{"formula": "one C atom on suspended 1H-MoS2 monolayer with a closest-spaced top–bottom pair of S vacancies", "case": "at its landing site", "xc": "HSE06-D3(BJ) on r2SCAN+rVV10 geometries", "computed Eg at Γ (79-atom periodic sheet) [eV]": 1.74}
{"formula": "one Ne atom on free-standing monolayer H-phase MoSe2 with a single Se → O substitution in the upper Se layer", "case": "at the top-side physisorption well", "xc": "HSE06-D3(BJ) on r2SCAN+rVV10 geometries", "computed Eg at Γ (81-atom periodic sheet) [eV]": 1.89}